[DFT-HSE06] GaAgRbF6 (C2, monoclinic), (100) slab, 8.6 Å film: WF = 7.22 eV